Simulation summary

CrMn2GaN [P4/mmm, No. 123] (-3% biaxial strain parallel to (001), zero out-of-plane strain) was studied in LDA, where its mean distance to the nearest neighbour equals 1.958 Å, its shortest distance from Cr to its first shell of neighbours equals 1.801 Å and its longest distance from Cr to its first shell of neighbours equals 1.801 Å. CuGaS2 [I-42d, No. 122] (at the lattice parameters of CuGaSe2) was studied in PBEsol, where its mean distance to the nearest neighbour equals 2.415 Å and its mean distance from the S site to its 4 nearest neighbours equals 2.416 Å. In3GaP4 [Amm2] (+2.25% shear strain between [100] and [010]) was studied in PBEsol, where its mean distance to the nearest neighbour equals 2.453 Å, its shortest distance from P to its first shell of neighbours equals 2.389 Å and its longest distance from P to its first shell of neighbours equals 2.563 Å. An atomically thin sheet of Cr3Se4 (+2% uniaxial strain along the shortest lattice vector) was studied in PBEsol, where its mean distance to the nearest neighbour equals 2.495 Å, its height between the outermost atoms equals 8.956 Å, its shortest distance from Se to its first shell of neighbours equals 2.432 Å, its longest distance from Se to its first shell of neighbours equals 2.688 Å and its transverse strain in the plane equals -0.530 %. Within PBEsol, InGaO3 [R3c, No. 161] (+3% biaxial strain parallel to (0001), zero out-of-plane strain) is found to have a mean distance to the nearest neighbour of 2.015 Å, a shortest distance from O to its first shell of neighbours of 1.978 Å and a longest distance from O to its first shell of neighbours of 2.272 Å. Within PBEsol, TaV2WO8 [Cmm2, No. 35] (at the lattice parameters of TaNb2WO8) is found to have a mean distance to the nearest neighbour of 1.983 Å and a mean distance from the V site to its 6 nearest neighbours of 2.038 Å. Within PBEsol, TiCrN2 [P4/mmm, No. 123] (+2.4% biaxial strain parallel to (110), zero out-of-plane strain) is found to have a mean distance to the nearest neighbour of 2.079 Å, a shortest distance from N to its first shell of neighbours of 2.079 Å and a longest distance from N to its first shell of neighbours of 2.129 Å. Within PBEsol, CuIn [R-3m] (on the lattice of AuIn) is found to have a mean distance to the nearest neighbour of 2.827 Å and a mean distance from the Cu site to its 6 nearest neighbours of 2.827 Å. ScGaZnO4 [R3m] (on the lattice of InGaZnO4) was studied in PBEsol, where its mean distance to the nearest neighbour equals 1.990 Å and its mean distance from the Sc site to its 6 nearest neighbours equals 2.162 Å. MgZnSi2O6 [R3] (+1.5% biaxial strain in the (10-10) plane, other dimensions held) was studied in PBEsol, where its mean distance to the nearest neighbour equals 1.830 Å, its shortest distance from O to its first shell of neighbours equals 1.772 Å and its longest distance from O to its first shell of neighbours equals 2.036 Å. trigonal Te [P3121, No. 152] (at 1.5 GPa) was studied in PBE+D3(BJ) (remark: doubtful), where its mean distance to the nearest neighbour equals 2.939 Å, its shortest distance from Te to its first shell of neighbours equals 2.939 Å and its longest distance from Te to its first shell of neighbours equals 2.939 Å. Within PBE, an atomically thin sheet of Zr3Se5S is found to have a mean distance to the nearest neighbour of 2.640 Å, a height between the outermost atoms of 3.187 Å, a lattice constant a of 6.535 Å and a mean distance from the Zr site to its 6 nearest neighbours of 2.680 Å. NbTa2 [P-3m1, No. 164] (at the lattice parameters of NbMo2) was studied in PBEsol, where its mean distance to the nearest neighbour equals 2.693 Å and its mean distance from the Ta site to its 12 nearest neighbours equals 2.870 Å. ZnSiO3 [Ibam, No. 72] (-2.25% biaxial strain parallel to (001), zero out-of-plane strain) was studied in PBE, where its mean distance to the nearest neighbour equals 1.700 Å, its shortest distance from O to its first shell of neighbours equals 1.632 Å and its longest distance from O to its first shell of neighbours equals 1.644 Å. An atomically thin sheet of BiTeI (both in-plane lattice constants changed by +1%) was studied in PBEsol, where its mean distance to the nearest neighbour equals 3.103 Å, its height between the outermost atoms equals 3.718 Å, its shortest distance from Te to its first shell of neighbours equals 3.035 Å and its longest distance from Te to its first shell of neighbours equals 3.035 Å. Within PBE, Ni3GeSi2 [Pmm2, No. 25] (+2% biaxial strain parallel to (001), zero out-of-plane strain) is found to have a mean distance to the nearest neighbour of 2.348 Å, a shortest distance from Ni to its first shell of neighbours of 2.309 Å and a longest distance from Ni to its first shell of neighbours of 2.771 Å.